DFT results

| formula | space group | system | theory | remark | result | experiment |
|---|---|---|---|---|---|---|
| tetragonal MgZr2Al | I4/mmm, No. 139 | - | r2SCAN+SOC | - | DOS near EF (about ±0.2 eV) 0.899 states/eV per atom; ⟨vF⟩ 3.623 10⁵ m/s | - |
| triclinic BaAu2HfSe3S | P1, No. 1 | - | HSE06 | - | calculated lowest direct bandgap 1.966 eV; orientationally averaged effective hole mass (harmonic average) 0.454 mₑ | - |
| Cd4SSeTe2 | P3m1 | - | PET-MAD-S 1.6 (machine-learned potential) | - | bulk modulus B0 44 GPa | - |
| tetragonal Zr2Ir | I4/mcm, No. 140 | shear strain of +1.5% between the [100] and [001] directions | PBEsol | without LO-TO splitting | maximum zone-center phonon frequency (no LO-TO splitting) 209 cm^-1 | - |
| Ca2NBr | R3m | - | PBEsol | - | bulk modulus B0 59 GPa | - |
| cubic Cs2SrCdCl6 | Fm-3m, No. 225 | - | HSE06 | - | calculated lowest direct bandgap 5.563 eV | - |
| CoPt2 | Immm | - | PET-OMat-S (machine-learned potential) | - | mean atomic volume 14.3 Å^3/atom | - |
| orthorhombic SrAgGa | Imm2, No. 44 | - | PBEsol | - | lowest optical phonon frequency at Γ (imaginary shown as negative) 79.68 cm^-1; electron-phonon interaction constant lambda 0.329; electron MFP at room temperature 7.337 nm | - |
| hexagonal NiIr5 | P-6m2, No. 187 | at the lattice parameters of NiCu5 | r2SCAN | - | DOS near EF (about ±0.2 eV) 0.943 states/eV per atom; intraband plasma frequency ωp (isotropic average) 9.004 eV; intraband plasma energy for polarisation parallel to the basal plane 9.298 eV; ħω_p,c 8.385 eV; direction-averaged ρλ 4.259 10⁻¹⁶ Ω m²; ρ0λ within the basal plane 4.275 10⁻¹⁶ Ω m² | - |
| rhombohedral MgCd3SSe3 | R3m, No. 160 | biaxial ε∥ = +1%, (0001) plane | PBEsol | without LO-TO splitting | maximum zone-center phonon frequency (no LO-TO splitting) 297 cm^-1 | - |
| triclinic Pd2CuZn | P-1, No. 2 | - | HSE06 | - | calculated electronic band gap 0.00 eV | - |
| Li2Ca2PAs | P-6m2 | - | r2SCAN | - | calculated electronic band gap 1.49 eV | - |
| trigonal In2Au2Pd | P-3m1, No. 164 | - | PBEsol | - | heat of formation -0.22 eV atom⁻¹ | - |
| orthorhombic Mg2ZnCu2O5 | Imm2, No. 44 | - | TM | doubtful: the cell isn't fully relaxed | heat of formation -1.46 eV atom⁻¹ | - |
| cubic K4Ba4As3P | P-43m, No. 215 | - | PBEsol | - | speed of sound (shear waves, polycrystal) 1.812 km s⁻¹; θD from elastic constants 180.0 K | - |
| trigonal CaMgS2O8 | P-3m1, No. 164 | - | MACE-MPA-0 (machine-learned potential) | - | heat of formation -2.21 eV atom⁻¹ | - |
| tetragonal LaTi2PdRh | I4mm, No. 107 | - | HSE06 | - | bulk modulus B0 111 GPa | - |
| Mg2Rh | I4/mcm | - | SevenNet-l3i5 (machine-learned potential) | - | heat of formation -0.42 eV atom⁻¹ | - |
| trigonal Mg2SeTe | P3m1, No. 156 | biaxial ε∥ = -1.5%, (0001) plane | LDA | - | E(ε) − E(0) 2.915 meV/atom; mean in-plane stress (negative in compression) -1.074 GPa | - |
| Sc2RhPt | P4/mmm | - | HSE06 | - | DOS near EF (about ±0.2 eV) 0.342 states/eV per atom; ⟨vF⟩ 7.891 10⁵ m/s | - |
| TlTeH | P-1 | -0.8% biaxial strain in the (100) plane | rVV10 | - | d_max from H to its first coordination shell 0.754 Å | - |
| cubic CsRbTe | F-43m, No. 216 | - | LDA | - | mean atomic volume 50.4 Å^3/atom | - |
| hexagonal AuIn | P6_3/mmc, No. 194 | - | SevenNet-0 (machine-learned potential) | - | heat of formation -0.25 eV atom⁻¹ | AuIn (phase not stated): formation enthalpy -10.8 kcal/mol (298.15 K) |
| zinc-blende AlP | - | biaxial ε∥ = +1%, (110) plane | WC | - | E(ε) − E(0) 2.249 meV/atom; mean in-plane stress (negative in compression) 1.744 GPa | - |